Simulation summary

Si_2O≡Si• center near the interface in model 2 of HfO2/SiO2 on Si(001), 0.5 Å into the Si from interface 4, the lower (001) face of Si against SiO2, total charge 0, reaction: Si-H → H in one of that atom's back bonds by r2SCAN + transition-state theory with a kT/h prefactor (remark: one path at one site in one model; the same calculation in HSE06 missed its lab check) -> decadic logarithm of the forward rate constant in 1/s, corrected for zero-point energy, at 125 °C -11.0, decadic logarithm of the forward rate constant in 1/s, corrected for zero-point energy, at 400 °C -1.0
•Ge≡Ge3 defect near the GeO2/Ge(001) interface, 1.5 Å into the Ge from interface 2, total charge -1, reaction: Ge-H + H in a bond of the channel → bare Ge + H2 by HSE06 + transition-state theory with a kT/h prefactor (remark: one path at one site in one model; the bonds that change differ from those named; may include a change elsewhere in the stack; not checked against measurements) -> decadic logarithm of the forward rate constant in 1/s, corrected for zero-point energy, at 125 °C -2.7, decadic logarithm of the forward rate constant in 1/s, corrected for zero-point energy, at 400 °C 3.9
SiO2 on (001)-oriented Si (structure model 2), Si dangling bond (backed by three Si, a model of the Pb1 centre) near the interface, 1.1 Å into the Si from interface 2, total charge 0, reaction: Si• + HF → Si-F + H by HSE06 + transition-state theory with a kT/h prefactor (remark: one path at one site in one model; the released atom ends up bonded, not free; an end point may not be fully relaxed; not checked against measurements) -> decadic logarithm of the forward rate constant in 1/s, corrected for zero-point energy, at 125 °C -1.4, decadic logarithm of the forward rate constant in 1/s, corrected for zero-point energy, at 400 °C 4.7
O vacancy in the vicinity of the a-SiO2/a-HfO2 interface (model no. 2), 1.2 Å into the amorphous SiO2 from interface 1, total charge 0, reaction: Si-Si + H2O → Si-OH + H-Si by r2SCAN+rVV10 + transition-state theory with a kT/h prefactor (remark: one path at one site in one model; not checked against measurements) -> decadic logarithm of the forward rate constant in 1/s, corrected for zero-point energy, at 125 °C -10.4, decadic logarithm of the forward rate constant in 1/s, corrected for zero-point energy, at 400 °C -0.7, log10 of the ZPE-corrected reverse rate constant in s⁻¹ at 125 °C -15.3, log10 of the ZPE-corrected reverse rate constant in s⁻¹ at 400 °C -3.5
SiO2 on pseudomorphic Si0.5Ge0.5(001) with the in-plane lattice constant of Si, Si dangling bond (backed by two Si and one Ge, a model of the Pb1 centre) near the interface, 1.0 Å into the Si0.5Ge0.5 from interface 1, total charge 0, reaction: Si-H → bare Si + H on a nearby anion by HSE06 + transition-state theory with a kT/h prefactor (remark: one path at one site in one model; this method missed its lab check) -> decadic logarithm of the forward rate constant in 1/s, corrected for zero-point energy, at 125 °C -20.8, decadic logarithm of the forward rate constant in 1/s, corrected for zero-point energy, at 400 °C -6.8
SiO2 on pseudomorphic Si0.75Ge0.25(001) with the in-plane lattice constant of Si, Si dangling bond (backed by two Si and one Ge, a model of the Pb1 centre) near the interface, 1.0 Å into the Si0.75Ge0.25 from interface 1, total charge 0, reaction: Si-Cl + H2O → Si-OH + HCl by r2SCAN+rVV10 + transition-state theory with a kT/h prefactor (remark: one path at one site in one model; an end point may not be fully relaxed; not checked against measurements) -> decadic logarithm of the forward rate constant in 1/s, corrected for zero-point energy, at 125 °C -1.5, decadic logarithm of the forward rate constant in 1/s, corrected for zero-point energy, at 400 °C 4.6, log10 of the ZPE-corrected reverse rate constant in s⁻¹ at 125 °C 3.3, log10 of the ZPE-corrected reverse rate constant in s⁻¹ at 400 °C 7.5
Si dangling bond back-bonded to two C and one O near the SiO2/3C-SiC(001) interface, 0.8 Å into the 3C-SiC from interface 2, total charge 0, reaction: Si• + H2 → Si-H + H by r2SCAN+rVV10 + transition-state theory with a kT/h prefactor (remark: one path at one site in one model; the same calculation in HSE06 missed its lab check) -> decadic logarithm of the forward rate constant in 1/s, corrected for zero-point energy, at 125 °C -2.2, decadic logarithm of the forward rate constant in 1/s, corrected for zero-point energy, at 400 °C 4.2